Simulation summary

With HSE06 on r2SCAN geometries, we obtain for an O atom (bonded to 3 Ga at 1.81 to 1.92 Å) in amorphous Ga-Zn oxide (Ga:Zn = 5:1) (defect-free, quenched sample 7) (remark: such values missed their lab check; a learned potential made the glass) a C_Q(¹⁷O) of 5.01 MHz.
Calculations on C on Si's site next to Ti on Si's site in beta-Si3N4 (P63/m) (net spin 1 μB at charge +1 and 0 μB at charge 0, in a metastable form at charge 0) with DD-r2SCAN (remark: such values missed their lab check) yield a photon energy of vertical emission on electron capture at charge +1, if radiative of 4.17 eV, a vertical optical ionization energy, electron to the conduction band, initial charge state 0 of 6.14 eV, a vertical PL energy, valence band hole captured by the defect at q = 0 of 0.82 eV and a vertical photoionisation energy for hole release from charge state +1 of 2.78 eV.